gaseous AlMe2(GeH3), name: (germyl)dimethylaluminium; binary-encounter-Bethe (BEB) theory on G0W0 levels//ωB97X-D3(BJ) (remark: not checked against measurements); total electron-impact ionization cross section at 70 eV 15.0 Å²; total electron-impact ionization cross section at 100 eV 13.9 Å²; total electron-impact ionization cross section at 200 eV 10.4 Å²; total electron-impact ionization cross section at 500 eV 5.79 Å²; total electron-impact ionization cross section at 1000 eV 3.44 Å²
surface reaction IrF6_ads → IrF5_ads + F_ads on Ir(111) with 5.8 × 10¹⁴ cm⁻² of preadsorbed CO, 1.03 nm² cell; rev-vdW-DF2; Ir-F distance in the transition state (breaking bond) 2.64 Å; magnitude of the transition state's imaginary frequency (rigid slab) 103 cm-1; net Bader charge on the adsorbate in the transition state -1.48 e; zero-point correction to the forward barrier -0.01 eV
tetrakis(dimethylamino)titanium on the bare (111) face of Al, coverage 0.91 per nm², intact; vdW-DF2 (remark: the same calculation in r2SCAN+rVV10 missed its lab check; partly dissociated, with a bond stretched by over 18%); adsorption energy (negative if bound) -0.73 eV
inward diffusion of O at the stepped Rh(211) surface, the most weakly bound atom of an adsorbed layer of 5.6 O atoms/nm² (4 per cell), with the others left on the surface, from its most stable site up to 2.15 Å deep to that 2.15 to 4.3 Å deep; RPBE on rescaled rev-vdW-DF2 geometries (remark: not checked against measurements); overall barrier (without zero-point energy) 1.81 eV
wurtzite gallium(III) nitride, point defect S_{N}, charge +1, C3v symmetry; DFT-r2SCAN; mean distance from S to 4 Ga neighbours (for the defect's S) 2.250 Å; net spin moment 0 μB
fluorine-doped 2H-WSe2 (P63/mmc) at a doping concentration of 2.0×10²¹ cm⁻³ (6.25% of Se sites), bulk layered crystal, periodic array of neutral dopants, at the undoped r2SCAN+rVV10 lattice, site symmetry m, no spin-orbit coupling; r2SCAN on r2SCAN+rVV10 geometries (remark: not checked against measurements; another form is close in energy, and other methods may prefer it; other states lie between the host-like edges); calculated change in the band gap on doping (between the host-like band edges) 0.044 eV
Al3Ni2 (space group P-3m1, no. 164), point defect Zn_{Al}, the lowest of the inequivalent sites; optB86b-vdW on r2SCAN geometries (remark: not checked against measurements); solution energy (against bulk Zn and bulk Al) 0.78 eV
substitutional Zn on the Ta site in amorphous Ta50C25N25, mean over sites; PBEsol on r2SCAN geometries (remark: not checked against measurements; a learned potential made the glass); substitution energy (against bulk Zn and bulk Ta) 2.20 eV
vitreous In2O3, reaction In-O + HCl → In-Cl + H-O of one molecule with one In-O bond, at one 2.24 Å bond picked as typical, with the attacked In bonded to 6 O, and the leaving O to 4 In at angles of 90°, 110° and 167° to the bond; r2SCAN+rVV10 (remark: a learned potential made the glass; other bonds change too; the molecule falls apart with no barrier; includes a lasting rearrangement of the glass); zero-point correction to the reaction energy (from the free gas and the empty glass) 0.19 eV
gas-phase abstraction Ru(PhEt)(chd) + F → Ru(cyclo[C(CHCH3)CHCHCHCHCH])(chd) + HF, PhEt: ethylbenzene, chd: 1,3-cyclohexadiene; ωB97X-D3(BJ); reaction entropy at 298 K and 1 bar 22.6 J/(mol K); zero-point contribution to the reaction enthalpy -12.7 kJ/mol
aqueous SiF3-OSi(OH)3 + HF reaction (Si–O cleavage, SiO2 cluster model), 1 further explicit water, etchant at 1 mol/L, associative path; ωB97M-V/C-PCM//B3LYP-D4 (remark: this method missed its lab check; no saddle was found, so a constrained structure stands in for it); Gibbs energy of the third transition state relative to the separated reactants (Si-O breaks, 25 °C) 42.4 kJ/mol
an O vacancy with added 2 H near the interface of orthorhombic Hf0.5Zr0.5O2(100) on amorphous SiO2, 5.7 Å into the amorphous SiO2 from interface 1; DFT-r2SCAN (remark: one site in one model; not checked against measurements); binding energy (positive if bound) relative to 2 free H atoms (charge 0 before and after) 6.31 eV; binding energy (positive if bound) relative to 2 free H atoms (Fermi level at the CBM of orthorhombic Hf0.5Zr0.5O2) 6.31 eV